| Crystal | System | Method | Remark | Thermochemical onset at 0 K [eV] |
|---|---|---|---|---|
| e + Mn(O2CH)2 → O2CH + Mn(O2CH)+ + 2e (dissociative ionization, gas phase) | - | B2GP-PLYP-D3(BJ)//ωB97X-D3(BJ) | not checked against measurements | 12.37 |
| gas-phase reaction e + SiF(NH3) → NH3⁺ + SiF + 2e | - | r²SCAN-D4//ωB97X-D3(BJ) | not checked against measurements | 10.82 |
| gas-phase dissociative electron attachment e⁻ + Hdmpd → CH3CCHC(CH2)CH3⁻ + CH3 | parent molecule: 2,4-dimethyl-1,3-pentadiene | B2GP-PLYP-D3(BJ)//ωB97X-D3(BJ) | not checked against measurements | 3.04 |
| gas-phase negative ion formation via e⁻ + HCOCl → CHCl⁻ + O | - | r²SCAN-D4//ωB97X-D3(BJ) | not checked against measurements | 6.49 |
| gas-phase dissociative electron attachment e⁻ + tBuNH2 → CH3C(CH2)(CH3)NH2⁻ + H | parent molecule: tert-butylamine | ωB97M-V//ωB97X-D3(BJ) | not checked against measurements | 4.04 |
| electron-induced dipolar dissociation of gaseous CH2Cl2 into Cl⁻ and CH2Cl⁺ | - | ωB97M-V//ωB97X-D3(BJ) | not checked against measurements | 8.45 |
| e + SiCl(OH) → OH + SiCl+ + 2e (dissociative ionization, gas phase) | - | r²SCAN-D4//ωB97X-D3(BJ) | not checked against measurements | 12.63 |
| dissociative ionization of gaseous NiS by electron impact to form Ni⁺ + S + 2 e⁻ | - | CCSD(T)//ωB97X-D3(BJ) | not checked against measurements; a large triples correction | 11.06 |
| gas-phase dissociative electron attachment e⁻ + ZrMeCl → ZrMe + Cl⁻ | - | CCSD(T)//ωB97X-D3(BJ) | not checked against measurements; a ground state's spin is unsure; spin-contaminated | 1.56 |
| the gas-phase dissociative ionization e⁻ + Si(iBu)Cl2 → Si(iBu)Cl⁺ + Cl + 2 e⁻ | - | ωB97M-V//ωB97X-D3(BJ) | not checked against measurements | 11.40 |
| gas-phase reaction e + YCl3(NH3) → NH3⁺ + YCl3 + 2e | - | r²SCAN-D4//ωB97X-D3(BJ) | not checked against measurements | 11.39 |
| gas-phase dissociative ionization e⁻ + SnH3(OiPr) → SnH3⁺ + OiPr + 2 e⁻ | - | ωB97M-V//ωB97X-D3(BJ) | not checked against measurements | 10.86 |
| the gas-phase dissociative ionization e⁻ + InMe(OMe)2 → In(OMe)2⁺ + CH3 + 2 e⁻ | - | B2GP-PLYP-D3(BJ)//ωB97X-D3(BJ) | not checked against measurements | 9.91 |
| gas-phase dissociative electron attachment e⁻ + MoO2(NEtMe) → MoO(NEtMe)⁻ + O | - | PBE0-D3(BJ)//ωB97X-D3(BJ) | not checked against measurements | 5.80 |
| electron-induced dipolar dissociation of gaseous GeH2I into H⁻ and GeHI⁺ | - | PBE0-D3(BJ)//ωB97X-D3(BJ) | not checked against measurements | 10.18 |
| the gas-phase dissociative electron attachment e⁻ + ZrCpH2 → ZrH2⁻ + Cp | - | B2GP-PLYP-D3(BJ)//ωB97X-D3(BJ) | not checked against measurements; spin-contaminated | 4.28 |